Computed values

[r²SCAN] Sc2NiSi (space group P21/m, no. 11): electrons per atom (filled shells, Sc 3d) = 1.8, band centre from the Fermi level (filled shells, Sc 3d) = -1.91 eV, electrons per atom (filled shells, Ni 3d) = 8.9, band centre from the Fermi level (filled shells, Ni 3d) = -2.13 eV, electrons per atom (filled shells, Si 3p) = 3.5, band centre from the Fermi level (filled shells, Si 3p) = -2.73 eV
[r2SCAN+rVV10 shifted to the HSE06 gap] RbTlHgCl4 (space group P21/m, no. 11): refractive index at 589 nm (along b) = 1.84, refractive index at 589 nm (nearly perpendicular to the bc plane) = 1.88, refractive index at 589 nm (at 3° from c) = 1.96